Simulation summary

optB88-vdW//rev-vdW-DF2 predicts that the reaction Al(dmap)I* → Al(dmap)* + I* on Al-terminated θ-CuAl2(001) (dmap: 1-dimethylamino-2-propoxide) (remark: the same calculation in rev-vdW-DF2 missed its lab check; the top lies below the separated reactants or products) has an activation barrier from the adsorbed reactant of 0.33 eV.
RPBE//r²SCAN+rVV10 gives the etch step (*O)3SiF + Cl2(g) → (*O)2SiClF + *OCl (Cl2 breaking the Si-O back bond) on amorphous SiO2 surface with a coverage of 4.1 OH/nm² (Si site with initial bond lengths Si-F 1.58 Å and Si-O 1.60, 1.61, 1.63 Å, breaking the 1.63 Å bond, 1.45 nm² cell) (remark: r2SCAN+rVV10 missed its lab check on barriers; a lower path may exist; one patch of a glass that a learned potential made; one site of one small amorphous model; the reference surface relaxed to a lower form; the surface is metastable, as it has a lower form) an activation barrier (from the adsorbed state) of 2.96 eV, a transition-state energy (relative to the separated reactants) of 3.13 eV, a reverse barrier of 2.29 eV and an overall barrier (largest rise from any state to a later one) of 3.13 eV.